DFT (PBEsol) predicts that HfWTi2Si4 [Pm] (+2% uniaxial strain along [010], other dimensions held) has a mean nearest-neighbor separation of 2.505 Å, a shortest center-to-vertex distance in the Si coordination polyhedron of 2.421 Å and a distance from Si to its farthest first-shell neighbor of 2.811 Å.